α-cristobalite SiO2(101) with 4.9 single silanols per nm², C atom (in C4H10AlO4; bonded to 3 H and C; one of 2 alike) of the adsorbed product of the step O-AlMe(OiPr)* + O3 → O-AlMe(OCMe2-OOOH)* (earlier: AlMe2(OiPr) monomer binds at O-H and loses Me as CH4), coverage 0.61 per nm² by r2SCAN ΔSCF on r2SCAN+rVV10 geometries (remark: its lab check passed, but had no case like this; the product may have lower forms) -> C 1s binding energy (referenced to the vacuum level of the adsorbate-free surface, calibrated to one measured line) 290.33 eV